Simulation summary

According to r2SCAN with a full core hole, an O atom (neighbours Ga at 1.82 Å (which has 4 O), Zn at 1.99 Å (4 O), In at 2.10 Å (5 O)) in InGaZnO₄ in a low-density amorphous state at 5.53 g/cm³ (quenched, defect-free, sample ID 2, 1 eV broadening applied, energy calibrant: measured ZnO peak) (remark: not checked against measurements; a learned potential made the glass) has a X-ray absorption cross-section σ at O K-edge peak 1 of 4 of 1.05 Mb, a cross section at the 2nd of 4 maxima in the O K-edge NEXAFS of 0.79 Mb, a σ_peak (O K-edge XAS, peak 3 of 4) of 0.75 Mb and a photoabsorption cross-section σ at O K-edge peak 4 of 4 of 0.48 Mb.